{"compound": "amorphous SiO2 surface carrying 4.1 × 10¹⁴ OH/cm²", "system": "band of the bend of OH bonded to Hf and Si (mixed with the Si-O stretch of O bonded to Hf and Si; one mode per cell) at the reacting site after the step O-H* + O-Hf(OH)3* → (O)2Hf(OH)2* + H2O (earlier: HfCl4 binds at O-H and loses Cl as HCl, then H2O replaces the grafted group's Cl with OH, releasing HCl (three times)), computational cell 1.5 nm² in area", "method": "DFT-PBEsol", "remark": "such values missed their lab check in r2SCAN+rVV10; one small patch, and a learned potential made the glass; the product may have lower forms", "harmonic wavenumber [cm-1]": 978}
{"compound": "OH-terminated α-Al2O3(0001) with 15.3 bridging OH nm⁻²", "system": "band of the bend of OH bonded to two Al and Hf (the lower in wavenumber of 2 such; 2 modes per cell) at the reacting site before the step O-H* + O-Hf(OH)3* → (O)2Hf(OH)2* + H2O (earlier: HfCl4 binds at O-H and loses Cl as HCl, then H2O replaces the grafted group's Cl with OH, releasing HCl (three times)), computational cell 1.4 nm² in area", "method": "r2SCAN+rVV10", "remark": "such values missed their lab check in r2SCAN+rVV10; less sure, as it couples to atoms that were held", "harmonic wavenumber (intensity-weighted mean) [cm-1]": 866, "harmonic wavenumber with D in place of H [cm-1]": 686}
{"compound": "amorphous Si3N4 with 4.3 NH2 and 4.3 NH per nm²", "system": "loss peak (mostly the antisymmetric N-H stretch of NH2 bonded to Si) in the infrared difference spectrum (after less before, reacting groups only, field normal to the surface, 20 cm-1 line width) of the step N-H* + HfCl4 → N-HfCl3* + HCl, 1.2 nm² cell", "method": "r2SCAN+rVV10", "remark": "such values missed their lab check in r2SCAN+rVV10; one small patch, and a learned potential made the glass; the product may have lower forms", "harmonic wavenumber [cm-1]": 3600}
{"compound": "4H-SiC", "system": "Ti–O complex (Ti_Si–O_i), 4H polytype, charge +1, Cs symmetry, local vibrational mode: the 2nd highest of 2, mostly of atoms other than the defect's O", "method": "HSE06 at r2SCAN's lattice", "remark": "may lie within the host's longitudinal optical band", "harmonic wavenumber [cm-1]": 974}
{"compound": "hydroxylated (-111) surface of monoclinic HfO2 with 2.3 terminal OH/nm² and 2.3 bridging OH/nm²", "system": "band of the skeletal bend at C bonded to two C and N (mixed with the skeletal bend at CH bonded to two C; the 2nd highest in wavenumber of 3 such; one mode per cell) at the reacting site after the step OH* + aniline → NHPh* + H2O, computational cell 1.3 nm² in area", "method": "DFT-PBEsol", "remark": "such values missed their lab check in r2SCAN+rVV10; the product may have lower forms", "harmonic wavenumber [cm-1]": 537}
{"compound": "bare ruthenium (0001) substrate", "system": "band of the C-H stretch of CH3 bonded to N (the 2nd highest in wavenumber of 3 such; one mode per cell) at the reacting site after the step SiMe3* → SiMe2* + Me* (earlier: SiMe3(NMe2) dissociates at its bond to NMe2), computational cell 1.0 nm² in area", "method": "DFT-PBEsol", "remark": "such values missed their lab check in r2SCAN+rVV10; the product may have lower forms", "harmonic wavenumber [cm-1]": 2730}
{"compound": "bare molybdenum (110) substrate", "system": "band of the N-C stretch of CH3 bonded to N (mixed with the N-C stretch of CH2 bonded to two Mo and N; one mode per cell) at the reacting site after the step NMe2* → MeN=CH2* + H* (earlier: NMe2 is adsorbed alone), computational cell 1.1 nm² in area", "method": "r2SCAN+rVV10", "remark": "such values missed their lab check in r2SCAN+rVV10; the product may have lower forms", "harmonic wavenumber [cm-1]": 1144, "harmonic wavenumber with D in place of H [cm-1]": 1150}
{"compound": "bromellite (BeO)", "system": "B–F complex (B_Be–F_O), charge 0, C1 symmetry, local vibrational mode: the only one", "method": "PBEsol at r2SCAN's lattice", "remark": "its lab check passed, but had no case like this; may lie within the host's longitudinal optical band", "harmonic wavenumber [cm-1]": 1078}